HfZr3 (P63/mmc), (0001) surface, 7.6 Å film | PBEsol | density of states within about 0.2 eV of the Fermi energy 1.601 states/eV per atom
HfZrS2Se2 (Pm), antimony substituting for selenium (Sb(Se)) (next to 2 Hf and 1 Zr), 1 out of 8 | LDA | theoretical E_gap (HOMO-LUMO) 0.000 eV
L12 PtAu3 (Pm-3m) | WC | density of states within about 0.2 eV of the Fermi energy 0.470 states/eV per atom
WMo3S8 (Imm2), antimony substituting for molybdenum (Sb(Mo)) (site 2 of 2), 1 out of 6 | PBE+D3(BJ) (remark: doubtful: the moment doesn't fit the electron count, so bands are partly filled on this k-mesh) | M_tot per cell 0.747 μ_B | largest atomic spin magnetic moment 0.162 μ_B
K2NbBiO6 (Fm-3m), Ta substituting for Nb, 1 in 4 | WC (remark: doubtful: it includes the strain energy of another functional's geometry) | substitution energy -0.60 eV
Na2ZnSe2 (Ibam), nitrogen substituting for selenium (N(Se)), 25% N doping | PBE | M_tot per cell 1 μ_B
trigonal Te (P3121), (0001) surface, 6.0 Å film | LDA | electron affinity χ 5.07 eV [observed: Te (P3121): electron affinity = 4.6 eV]
SnGeC2, freestanding sheet | PBEsol | theoretical widest gap in the density of states around E_F 1.715 eV | theoretical E_gap (HOMO-LUMO) 1.715 eV
MoReS4 (Pm), freestanding sheet, 1 ML | PBE+D3(BJ) | ΔH_f -0.60 eV per atom
HfSiTe4(110) surface (Cmc21), 7.6 Å thick | PBE | electron affinity χ 4.26 eV
beta-Ge3N4 (P63/m), neutral Cu interstitial, 28-atom cell, N-rich | PBEsol | formation energy 3.15 eV
MoSeTe (Pm) | optB88-vdW | density of states within about 0.4 eV of the Fermi energy 0.338 states/eV per atom
InGaSe2 (P3m1), lead substituting for gallium (Pb(Ga)) (site 2 of 2), 1 out of 8 | PBE+D3(BJ) | substitution energy 1.28 eV
In3PAs2 (Imm2), (100) surface, 8.5 Å film | SCAN | electron affinity χ 3.96 eV
Cd2HgZn2S5(11-20) surface (R3m), 6.0 Å thick | PBEsol | electron affinity χ 4.13 eV
molybdenum diarsenide(100) surface (I4/mmm), 5.0 Å thick | RPBE | density of states within about 0.2 eV of the Fermi energy 0.579 states/eV per atom
Sc3YAl2N6 (Pmm2), oxygen substituting for nitrogen (O(N)) (site 3 of 6), 8.33% O doping | r2SCAN | lattice parameter a 3.099 Å | lattice constant b 4.548 Å | unit-cell parameter c 9.376 Å | average bond length at the dopant site (6 nearest neighbors) 2.259 Å | volumetric strain based on volume per atom -0.386 %
MoWO6 (P4mm) | PBE (remark: doubtful: the cell and its end members may not have kept one structure) | alloy formation enthalpy from the P4/nmm parent compounds WO3 and MoO3 4.363 meV atom⁻¹
CrP (P63/mmc), (11-20) surface, 9.1 Å film | PBE (remark: doubtful: it includes the strain energy of another functional's geometry) | surface energy 1.93 J m⁻²
Ga5Al3N8 (Cm), indium substituting for gallium (In(Ga)) (site 3 of 4), 1 out of 10 | HSE06@PBE | theoretical widest gap in the density of states around E_F 3.744 eV | theoretical E_gap (HOMO-LUMO) 3.744 eV
lithium manganese arsenate (Pnma) | PBE (remark: not the ground state) | ΔH_f -1.56 eV per atom
Ta2VC3 (Immm) | PBE (remark: doubtful: it includes the strain energy of another functional's geometry) | ΔH_f -0.54 eV per atom
ScAl5N6(010) surface (C2/m), 13.2 Å thick | HSE06 | valence band maximum below the vacuum level 5.47 eV
NiAs-type barium monoxide, neutral oxygen vacancy (V(O)), 36-atom cell, Ba-rich growth conditions | revPBE+D3(BJ) (remark: doubtful: it includes the strain energy of another functional's geometry) | formation energy 0.69 eV
CoNiSi4 (P4/mmm), neutral antisite nickel on the silicon sublattice (Ni(Si)), supercell size: 24 atoms, reference: pure elements | PBEsol | formation energy 1.17 eV
TaWMo2S8 (Pmm2) | vdW-DF-cx | density of states within about 0.4 eV of the Fermi energy 0.217 states/eV per atom
RuCoAl2 (P4/mmm) | LDA | density of states within about 0.2 eV of the Fermi energy 0.598 states/eV per atom | avg. Fermi velocity v_F 3.771 10⁵ m/s
CuBr2 (C2/m) | r2SCAN (remark: doubtful: it includes the strain energy of another functional's geometry) | ΔH_f -0.51 eV per atom [observed: formation enthalpy = -142 kJ/mol, or -0.491 eV/atom (monoclinic)]
CoNi3Si8 (Cmmm), silver substituting for nickel (Ag(Ni)) (site 1 of 2), 1 out of 6 | PBEsol | density of states within about 0.4 eV of the Fermi energy 0.266 states/eV per atom
Cd6SeS5 (P31m) | PBEsol | ΔH_f -0.63 eV per atom
kieserite-type MgH2SeO5 (C2/c) | PBEsol | lattice parameter a 6.868 Å | lattice constant b 8.222 Å | unit-cell parameter c 7.643 Å
corundum-type indium sesquioxide (R-3c) | PBEsol | theoretical band gap 0.93 eV [observed: band gap = 3.0 eV (corundum type, approximate)]